DFT results

Calculations on Pb3Mg2S4Se (R-3m) with optPBE-vdW (remark: doubtful: it includes the strain energy of another functional's geometry) yield an E_f of -0.98 eV atom⁻¹.
With HSE06, we obtain for a neutral Zr vacancy in ZrTa3C4 (I4/mmm) (32-atom cell) a density of states within about 0.4 eV of the Fermi energy of 0.193 states/eV per atom.
Calculations on LiYI4 (P2/m) with HSE06+D3 yield a computed band gap of 3.20 eV.
Calculations on a sheet of NbPo2H (R3m) (2 layers) with HSE06+D3 yield a cleavage energy of 0.36 J/m2.
Calculations on a Sn3CuBa(100) slab (I4mm) (9.8 Å film) with PBEsol yield a work function of 3.66 eV.
Calculations on a PtCaGeSi2(100) slab (I4mm) (10.7 Å film) with r²SCAN+SOC yield a work function of 4.10 eV.
With PET-OMat-S (machine-learned potential), we obtain for Mo4AlTa3Nb8 (Pm-3m) a volume of 17.5 Å³/atom.
With vdW-DF-cx, we obtain for Ta_{Pb} in lead dioxide (Pnma) (1 in 8) (remark: doubtful: it includes the strain energy of another functional's geometry) an energy of substitution of -7.72 eV.
Calculations on PtRuTa2 (C2/m) with HSE06 yield a density of states within about 0.2 eV of the Fermi energy of 0.531 states/eV per atom.
Calculations on Sn2LaLi (Cmcm) with HSEsol yield a density of states within about 0.4 eV of the Fermi energy of 0.227 states/eV per atom.
Calculations on La_{Sc} in Al4TaSc (F-43m) (1 in 4) with r²SCAN yield an energy of substitution of 1.47 eV.
Calculations on the (110) surface of FeCoZn (I4mm) (10.1 Å film) with PBEsol+DMFT yield a largest persistent d-electron local moment in the paramagnet of 2.426 Bohr magnetons and a max. instantaneous d moment of 2.656 Bohr magnetons.
Calculations on ordered Mg0.4Cd0.6S0.4Se0.6 (Cm) with HSE06 yield a lattice parameter a of 21.89 angstrom, a length of lattice vector b of 4.212 angstrom, a c-axis lattice parameter of 5.940 angstrom, a D_calc of 4.323 g/cm³, a mean NN distance of 2.538 angstrom and a β angle of the conventional unit cell of 105.6 deg.
Calculations on a CuMoTi(100) slab (P4/nmm) (4.7 Å film) with LDA yield a density of states within about 0.2 eV of the Fermi energy of 1.031 states/eV per atom.
With r²SCAN, we obtain for Vac_{C}^{0} in Si3CSn2 (Cm) (36-atom cell, from the pure elements) an energy of formation of 0.59 eV.
With HSE06, we obtain for a 2D sheet of PtSn4S3Se7 (Cm) (1 layer) a computed minimum direct energy gap of 1.675 eV and a hole effective mass (harmonic mean over directions) of 0.496 m₀.
Calculations on Pt_{Ga} in Ga2Se2Te (I41md) (1 in 16) with r²SCAN yield an energy of substitution of 2.33 eV.
Calculations on an Al2MnV(110) slab (F-43m) (12.4 Å film) with PBEsol yield a maximum site-projected spin moment of 1.843 Bohr magnetons.
With PBEsol, we obtain for a Zr6GeBi2(10-10) slab (P-62m) (6.6 Å film) a surface energy γ of 1.41 J/m2.
Calculations on the (10-10) surface of CdCN2 (R-3m) (5.1 Å film) with HISS (remark: doubtful: it includes the strain energy of another functional's geometry) yield a surface energy γ of 1.02 J/m2.
With mBEEF, we obtain for Cr substituting for Co in Co3Si (P63/mmc) (1 in 18) (remark: doubtful: it includes the strain energy of another functional's geometry) an energy of substitution of -0.24 eV.
Calculations on a RuMoNb6(100) slab (I4/mmm) (11.3 Å film) with vdW-DF3-opt1 yield a density of states within about 0.2 eV of the Fermi energy of 0.935 states/eV per atom.
With r²SCAN, we obtain for a PtScGe(001) slab (Pnma) (14.8 Å film) a surface energy γ of 1.81 J/m2.
With optB88-vdW, we obtain for a Nb2ZrCN2(10-10) slab (P-3m1) (8.2 Å film) (remark: doubtful: it includes the strain energy of another functional's geometry) a surface energy γ of 2.64 J/m2.